Crystal	Space group	experimental value	Functional	G-modulus [GPa]	Elastic modulus [GPa]
tetragonal ScTiOsAu intermetallic	No. 129	-	GGA-PBEsol	46	126
trigonal strontium nickel iridium oxide SrNiIrO6	No. 163	-	r²SCAN+U	49	127
tetragonal titanium iron aluminum carbide Ti5Fe2AlC5	No. 123	-	r²SCAN	145	354
tetragonal CaPb3OSe3	No. 123	-	r²SCAN+rVV10	32	81
hexagonal calcium magnesium molybdenum nitride CaMgMo2N4	No. 194	-	r²SCAN	175	426
trigonal Zr2TaFe6 intermetallic	No. 164	-	r²SCAN	93	231
InVMo2Se6	P3m1	-	r²SCAN	15	39
tetragonal zirconium iron phosphide ZrFe4P2	No. 136	-	r²SCAN	48	130
FeNiB	Fmmm	-	r²SCAN	117	302
tetragonal CdAl2GeAs4	No. 121	-	r²SCAN+rVV10	38	96
triclinic Li4Ni2Fe3CrO10	No. 2	-	r²SCAN+U	97	240
orthorhombic magnesium aluminium oxide (MgAl2O4)	No. 65	MgAl2O4 (spinel, Fd-3m): shear modulus = 108.5 GPa (298 K), Young's modulus = 280 GPa (approximate, transparent ceramic)	r²SCAN	75	194